DFT results

formula & system & method & remark & reaction energy per molecule (from the uncoated surface and the gas, negative if favourable) [eV] \\
\hline
bare Cu(111) & ordered monolayer of the phosphonic acid C4H11O3P (R-PO(OH)2 → RPO3* + H2, R = butyl), 5.21 molecules per nm², 2 per cell & BEEF-vdW on rev-vdW-DF2 geometries & not checked against measurements; includes a rearrangement of the surface; without spin, though the layer may be magnetic & 0.01 \\